B1 Cu1 S1 Se1(110) surface (I212121, #24) was studied in r2SCAN, where its E_surf equals 0.31 J/m^2.

Within r2SCAN+rVV10, Na2S4O6·2H2O(110) surface (C2, #5) is found to have an E_surf of 0.30 J/m^2.

Within r2SCAN, the (311) surface of half-Heusler VRuSb (F-43m) (remark: may be polar) is found to have an E_surf of 1.69 J/m^2.

Within r2SCAN, Li1 O5 Sc4(310) surface (I4/m, #87) is found to have an E_surf of 1.14 J/m^2.

Ga3 Ir2 La1(110) surface (Cmcm, #63) was studied in r2SCAN, where its E_surf equals 1.37 J/m^2.

Within r2SCAN, Fe4 Ga1 Mn1(11-20) surface (P-3m1, #164) is found to have an E_surf of 2.07 J/m^2.

N3 Ta1 Zr1(100) surface (Pnma, #62) was studied in r2SCAN, where its E_surf equals 1.22 J/m^2.

Within r2SCAN, Ru1 Ti3(013) surface (Immm, #71) is found to have an E_surf of 2.28 J/m^2.

Within r2SCAN, the (0001) surface of Mo2Mn3Si (P63/mmc) is found to have an E_surf of 2.62 J/m^2.

Within r2SCAN, Ag3 F14 Zr2(100) surface (C2/m, #12) is found to have an E_surf of 0.36 J/m^2.

Within r2SCAN, a (31-1) slab of strontium dialuminate (SrAl4O7) (C2/c, #15) is found to have an E_surf of 1.34 J/m^2.

S4 Sn1 Sr2(110) surface (Ama2, #40) was studied in r2SCAN+rVV10, where its E_surf equals 0.48 J/m^2.

B2 Co1 Mn2(111) surface (P4/mbm, #127) was studied in r2SCAN, where its E_surf equals 2.99 J/m^2.

Within r2SCAN, Cu1 Gd2 Rb1 Te4(130) surface (Cmcm, #63) is found to have an E_surf of 0.33 J/m^2.

The (211) surface of Nb4FeP (P4/mcc) (no spin) was studied in PBEsol, where its E_surf equals 2.45 J/m^2.

The (111) surface of SrAu3Ga4 (P4/mmm) was studied in r2SCAN, where its E_surf equals 0.79 J/m^2.

Within r2SCAN, the (331) surface of RhAl2 (Fd-3m) is found to have an E_surf of 1.74 J/m^2.

Within r2SCAN+rVV10, As16 S17(101) surface (P1, #1) is found to have an E_surf of 0.15 J/m^2.

Within r2SCAN, the (0001) surface of Ag2ZrTeO6 (R3) is found to have an E_surf of 0.32 J/m^2.

Within r2SCAN, Mn2 O24 P6 Sn1 Ti3(10-14) surface (R3, #146) (remark: may be polar) is found to have an E_surf of 0.51 J/m^2.

Within r2SCAN+rVV10, F6 Sn1 Zr1(011) surface (P2/c, #13) is found to have an E_surf of 0.49 J/m^2.

The (10-17) surface of Fe5Ni2 (R-3m) was studied in r2SCAN, where its E_surf equals 2.25 J/m^2.

Within r2SCAN, B1 Pt2 Sc1(11-23) surface (P6222, #180) is found to have an E_surf of 2.02 J/m^2.

The (010) surface of CaPrNi2O6 (Pmn21) was studied in r2SCAN, where its E_surf equals 1.31 J/m^2.

Within r2SCAN, the (01-12) surface of MgPtO3 (R3c) (remark: may be polar) is found to have an E_surf of 1.66 J/m^2.

The (013) surface of MoMnP (Pnma) was studied in r2SCAN, where its E_surf equals 1.70 J/m^2.

Within r2SCAN, the (211) surface of TaVMo (Imma) is found to have an E_surf of 3.16 J/m^2.

Within r2SCAN, Dy4 In1 Ni1(100) surface (F-43m, #216) (no spin) is found to have an E_surf of 1.24 J/m^2.

In2 Se1 Sn1(110) surface (I-42d, #122) was studied in r2SCAN, where its E_surf equals 0.39 J/m^2.

LiNbO3-type zinc metastannate(10-14) surface was studied in r2SCAN (remark: may be polar), where its E_surf equals 1.72 J/m^2.

Co10 Ge3 O16(11-26) surface (R-3m, #166) was studied in r2SCAN (remark: may be polar), where its E_surf equals 1.37 J/m^2.

Ag1 Ga1 Se4 Zn2(110) surface (I-42m, #121) was studied in r2SCAN, where its E_surf equals 0.38 J/m^2.